We ran r²SCAN+rVV10 on monoclinic C14H10F2N2 (P21/c, monoclinic) and found that its m_e* along b is 4.5 m_0, its electron effective mass m_e* along the c direction is 6.0 m_0 and its m_e*[100] is 48 m_0.
When tetragonal LaPd8Cu4 intermetallic (I4/mmm, tetragonal) is calculated with r2SCAN, the closest Cu–Cu contact distance is 2.50 Å, the nearest-neighbour Pd–Cu distance is 2.56 Å and the nearest-neighbour La–Pd distance is 3.10 Å.
When cubic nickel silicide Ni7Si (Fm-3m, cubic) is calculated with r2SCAN, the atomic volume is 10.5 Å3/atom.
When orthorhombic lithium iron fluoride Li6FeF8 (Immm, orthorhombic) is calculated with r²SCAN+U, the formation enthalpy is -2.99 eV atom⁻¹.